With r²SCAN+rVV10, we obtain for isopropoxodimethylaluminium adsorbed on a full inhibitor layer of butanethiol (bound by BuSH → C4H9S* + ½ H2; 6.1 per nm²), less one molecule per cell, on bare copper(111) (slab cell with a surface area of 1.48 nm²) (remark: the inhibitors move aside, over an unknown barrier) a d$_{min}$(Al_molecule–S_inhibitor) of 2.45 Å, a precursor Al height above the top non-hydrogen atom of the undisturbed layer of -3.3 Å and an adsorbate net charge from Bader analysis of 0.00 e.
With harmonic transition-state theory on RPBE//rev-vdW-DF2, we obtain for the reaction Ru(CH3CH)* → Ru* + CH3CH* on Ru(10-15) a log10 of the forward rate constant in s⁻¹ at 200 °C of 4.7, a log10 of the forward rate constant in s⁻¹ at 300 °C of 6.1, a log10 of the forward rate constant in s⁻¹ at 400 °C of 7.1 and a base-10 logarithm of the per-site reverse rate constant in s⁻¹ at 300 °C and unit coverages of 6.9.
With rev-vdW-DF2, we obtain for W((CH3)3CN)2(N(CH3)2) adsorbed on W(110) a shortest W(adsorbate)–W(surface) bond length of 2.54 Å, a shortest adsorbate-to-substrate C–W bond distance of 2.66 Å, a shortest adsorbate-to-substrate H–W bond distance of 2.16 Å, a shortest adsorbate-to-substrate N–W bond distance of 2.21 Å, a maximum C-C bond length within the adsorbate of 1.54 Å and a d$_{max}$(W-N) within the adsorbate of 2.12 Å.
With ωB97M-V/C-PCM//B3LYP-D4, we obtain for the reaction in which H$_2$O$_2$ in water oxidizes the indium–antimony bond of the InSb model cluster InCl$_2$(H$_2$O)-SbH$_2$ (extra explicit H2O: 3, etchant: 1 mol/L, reaction type: multistep oxidation) (remark: this method missed its lab check; the change with temperature is unreliable; B3LYP-D4 and ωB97M-V disagree, so the saddle may be misplaced; probably too high, as this functional overestimates saddles with a long O-O bond; the metal has fewer neighbors than in many solids, so may react far more easily than its film; the metal may hold too few waters; ωB97M-V's barriers on metals are below measured ones) a log10 of the reaction rate per bond in 1/s from the Eyring equation at 80 °C with 1 M etchant of -6.2.
With RPBE//rev-vdW-DF2, we obtain for AlHF_ads → AlH_ads + F_ads on aluminum-terminated RuAl(100) a forward barrier E$_a$,fwd, referenced to the adsorbed reactant of 0.54 eV.
With transition-state theory on HSE06-D3(BJ)//r²SCAN+rVV10, we obtain for the reaction [C2H5O]* + MoF6 → F* + [C2H5O]MoF5 at a full inhibitor layer of ethanol (bound by EtOH + OH* → C2H5O* + H2O; 5.4 per nm²), less one molecule per cell, on amorphous Al$_2$O$_3$ surface with an OH density of 7.2 nm⁻² (lateral cell area 1.11 nm², under 10 Pa of gas) (remark: not checked against measurements; from a constrained structure, not a true saddle; one patch of a glass that a learned potential made; the slab has a lower form; with estimated vibrations) a log10 of the net rate per site in s⁻¹ at 250 °C, ignoring competing reactions of 0.3, a log10 of the net rate per site in s⁻¹ at 400 °C, ignoring competing reactions of 0.0 and a log10 of the net rate per site in s⁻¹ at 550 °C, ignoring competing reactions of -0.2.
With r²SCAN+rVV10 + SOC, we obtain for substitutional Si on the B site (Si_B) in freestanding monolayer h-BN (remark: the conduction band edge is a weakly bound state; such values missed their lab check) a trap depth E$_c$ − E$_t$ (+1/0) of 4.15 eV and a trap depth E$_c$ − E$_t$ (0/-1) of 1.30 eV.
Calculations on bis(ethylcyclopentadienyl)ruthenium adsorbed on a full inhibitor layer of (dimethylamino)dimethyl(octyl)silane (bound by SiMe2(nOct)(NMe2) + H* → SiC10H23* + C2H7N; 0.7 per nm²) on methylated amorphous SiO$_2$ with 2.8 × 10¹⁴ Si-CH$_3$/cm² and 1.4 × 10¹⁴ OH/cm² (SiOCH model) (lateral cell area 1.45 nm², under 10 Pa of gas) with transition-state theory on ωB97M-V//r²SCAN+rVV10 (remark: not checked against measurements; one patch of a glass that a learned potential made; the slab may have a lower form; with estimated vibrations) yield a log10 θ$_{eq}$ of the intact molecule at 250 °C, neglecting reactions of -7.4.